Simulation summary

| Formula | System | Theory | Remark | Result |
|---|---|---|---|---|
| monolayer α-In2Se3-type Al2SeTe2 whose planes run Se, Al, Te, Al, Te from the bottom | fixed-lattice homogeneous switching, polar form whose fourfold metal lies below | LDA | not checked against measurements; rough, as the gap is nearly or fully closed; the gap closes away from the polar form, so it's sensitive to the k-mesh | energy barrier to reverse the polar form 117.82 meV per 5-atom cell; backward polarization reversal barrier from the reversed form 41.02 meV per 5-atom cell |
| an α-In2Se3-type monolayer of GaInSe3 (Se-Ga-Se-In-Se from the bottom) | the polar form is the one with its fourfold metal below, uniform polarization reversal at fixed lattice | r²SCAN | not checked against measurements | energy barrier to reverse the polar form 476.76 meV per 5-atom cell; backward polarization reversal barrier from the reversed form 8.69 meV per 5-atom cell |
| monolayer of In2Se2Te adopting the α-In2Se3 structure, layer sequence Se–In–Te–In–Se from top to bottom | homogeneous polarization reversal with the lattice held fixed | LDA | not checked against measurements; rough, as the gap is nearly or fully closed; the gap closes away from the polar form, so it's sensitive to the k-mesh | polarization reversal barrier 9.84 meV per 5-atom cell |
| monolayer α-In2Se3-type In2SeTe2 whose planes run Se, In, Te, In, Te from the bottom | fixed-lattice homogeneous switching, polar form whose fourfold metal lies below | r²SCAN | not checked against measurements; rough, as the gap is nearly or fully closed | energy barrier to reverse the polar form 59.03 meV per 5-atom cell; backward polarization reversal barrier from the reversed form 48.36 meV per 5-atom cell |